Calculated properties

When a vacuum-separated HfO2 (111) slab containing 6 cation planes and constructed from the non-centrosymmetric orthorhombic structure (space group Pca2_1) (silicon substituted for hafnium in the surface cation layer on the negative polar side, 1 per 90 Å² (1×2) cell, each cell with 2 OH⁻ added on the positive side and 2 H⁺ on the negative, polar axis along c) is calculated with one-shot HSE06 on r2SCAN+rVV10 orbitals and geometries (remark: the same calculation in r2SCAN+rVV10 missed its lab check), the dopant segregation energy referenced to the film's central layers (negative when segregation is favoured) is -1.451 eV per Si.
We ran LDA on r2SCAN+rVV10 geometries on a vacuum-separated ZrO2 (010) slab containing 6 cation planes and constructed from the non-centrosymmetric orthorhombic structure (space group Pca2_1) (polar axis c, 2×1 cell, bare, 1 Si for Zr per 54 Å² cell, dopants in the outermost cation layer) (remark: the same calculation in r2SCAN+rVV10 missed its lab check) and found that its dopant segregation energy referenced to the film's central layers (negative when segregation is favoured) is -0.815 eV per Si.